DFT results

radium magnesium fluoride RaMgF4 [Cmcm] by r²SCAN+rVV10 → bulk elastic modulus 66 GPa
strontium calcium titanium oxide SrCa3Ti4O12 [Pm] by DFT (r2SCAN) → formation energy -3.44 eV atom⁻¹
yttrium scandium silicide YScSi [I4/mmm] by DFT-PBEsol (remark: the magnetic order is undecided) → maximum atomic magnetic moment μ_max 0.10 μB, J_s 0.07 T, magnitude of the spin polarisation P at the Fermi energy 9 %, min(E_non-FM) − E_FM 2 meV per magnetic atom
scandium cobalt germanide Sc4Co7Ge [P-3m1], (10-10) slab by DFT (r2SCAN) → work function Φ 3.42 eV
Ag15Ge2P15N32 [P1] by r²SCANh → theoretical E_g 2.76 eV
AlMg2Sr2LiN4 [P2_1/c] by DFT (r2SCAN) → formation energy -0.97 eV atom⁻¹
yttrium molybdenum oxide Y2MoO6 [P2/c] by r²SCAN+U → shear modulus G 73 GPa, modulus of elasticity 189 GPa
lanthanum nickel oxide La4Ni2O9 [P4_2/nnm] by r²SCAN+U → volume 12.8 A^3/atom
niggliite (SnPt) by DFT (r2SCAN) → shear modulus G 48 GPa, modulus of elasticity 130 GPa
potassium bismuth oxide KBiO3 [R-3] by HSEsol → theoretical E_g 2.88 eV [experiment: KBiO3 (phase not stated): band gap 2.04 eV]
magnesium titanium nitride MgTi3N4 [Pm-3m] by DFT (r2SCAN) → mass density 4.90 g/cm³, energy relative to the most stable decomposition products 7 meV atom⁻¹, cohesive energy (E_coh) 6.13 eV atom⁻¹, total density of states (TDOS) at E_F 0.24 per eV per atom
magnesium aluminum telluride MgAl2Te4 [P-3m1] by DFT (r2SCAN) → magnetization M 0.00 μB/atom
ZnWN2 [R3m] by hybrid DFT (HSE06) → theoretical E_g 0.64 eV
Pa2GeO6 [P-1] by DFT (r2SCAN) → volume 14.9 A^3/atom
magnesium gallium phosphide Mg3Ga2P4 [R-3m] by DFT (r2SCAN) → formation energy -0.46 eV atom⁻¹
Ni31MnO32 [Immm], neutral Ni vacancy, Ni-rich by r²SCAN+U → formation enthalpy 1.59 eV